Calculations on an O atom (bonded to 1 In and 2 Ga at 1.82 to 2.26 Å) in a-InGaZnO<sub>4</sub> at a low density of 5.24 g/cm³ (defect-free, quenched sample 6) with HSE06 on r2SCAN geometries (remark: such values missed their lab check; a learned potential made the glass) yield a C_Q (e²qQ/h) of ¹⁷O of 5.87 MHz.